Simulation summary

Pb₂Hf₅ZrO₁₄ (Pm, #6) | r2SCAN50 (remark: doubtful: it includes the strain energy of another functional's geometry) | energy relative to the composition-weighted average of PbZr₃O₇ and PbHf₃O₇ in their P21/m forms: -0.122 meV atom⁻¹